Computed values

In2Al2P3As in P-4m2 (+3% uniaxial strain along [110], other dimensions held) was studied in r2SCAN meta-GGA, where its lowest optical-branch frequency at the BZ center (negative for an imaginary mode) equals 55.88 1/cm. Within r2SCAN meta-GGA, kesterite Cu2ZnSnSe4 (at 3 GPa) is found to have a (V − V0)/V0 of -4.113 %. ZrAu2Ga in Fm-3m was studied in PET-OMat-S (machine-learned potential) (remark: without LO-TO splitting), where its highest-frequency Γ mode without LO–TO splitting equals 133 1/cm. Within HSE06 hybrid DFT, Pd1 Pt1 Si2 Zn1 in C2, no. 5 is found to have a density of states within about 0.4 eV of the Fermi energy of 0.252 states/eV per atom, a highest zone-center phonon frequency of the computed cell of 413.5 1/cm and an enthalpy of mixing ΔH_mix from the C2/m end members ZnPt2Si2 and ZnPd2Si2 of -5.724 meV atom⁻¹. Within MN12-SX, IrCu in P4/nmm (remark: doubtful: the k-mesh, or the interpolation on it, may be too coarse) is found to have a density of states within about 0.2 eV of the Fermi energy of 0.374 states/eV per atom and an average Fermi velocity of 5.448 10⁵ m/s. K1 Rh1 Se2 in R3m, no. 160 (+3% biaxial strain in the (0001) plane) was studied in DFT (PBEsol), where its volume per atom equals 23 A^3/atom. Within GW (G₀W₀@PBEsol), In4Al3P6Sb in Cm (+3% shear strain between [001] and [010]) is found to have a calculated band gap Eg of 1.7 eV. Within HSE06 hybrid DFT, Sb1 Y1 Zn6 in P4/mmm, no. 123 is found to have a density of states within about 0.2 eV of the Fermi energy of 0.379 states/eV per atom.